r²SCAN+rVV10 gives β-Si$_3$N$_4$(0001) with 6.0 NH$_2$ and 6.0 NH per nm², after replacing 4.0 NH$_2$ per nm² by Br (surface unit cell of 1.50 nm²) (remark: from a provisional projection) a mean ICOHP of the intact back bonds to N before the modification (surface Si bonded to 1 Br of the added atoms) of -8.21 eV and a mean ICOHP of the intact back bonds to N after the modification (surface Si bonded to 1 Br of the added atoms) of -8.21 eV.